Computed values

When a neutral Te_Cr center in rhombohedral cesium chromium telluride CsCrTe2 [R3m] (28-atom cell) is calculated with PBEsol+DMFT, the largest lasting moment of a d shell in the paramagnet is 3.616 μB and the largest instantaneous moment of a d shell is 3.790 μB. We ran HISS on the rhombohedral lanthanum iron oxide LaFeO3 (11-20) surface [R-3c] (8.2 Å film) and found that its largest spin moment on one atom is 4.032 μB.